PBEsol ΔSCF on r²SCAN+rVV10 geometries predicts that a surface Ru atom (bonded to H and 9 Ru; 1.2 Å below the adsorbate-free surface's top heavy atom; one of 2 alike) beside reacted SiH4 (split into SiH2 (on Ru) and 2 × H (on Ru)) on Ru(0001), with a quarter layer of O in hcp hollows (2×2) (coverage 0.99 per nm²) (remark: its lab check passed, but had no case like this; other products may be lower) has a core-level Ru 3d5/2 binding energy (from the Fermi level, calibrated to one measured line) of 279.54 eV and a core-level Ru 3d5/2 binding-energy shift (relative to the substrate's own line) of -0.45 eV.